First-principles data

r²SCAN+U run on orthorhombic MgMn₂O(PO₄)₂ [Pnma] finished: mean electron mass = 1.40 electron masses
r2SCAN run on rhombohedral BaPdO₃ [R3̄m] finished: mean electron mass = 1.50 electron masses